First-principles data

4H-SiC, Ge_C defect, on the 2b site with 4 Si neighbours at a mean 1.88 Å
functional: r²SCAN with HSE06 band edges
remark: a further charge may be stable
maximum stable charge state, q_max: 1 e
lowest stable charge state q: 0.00 e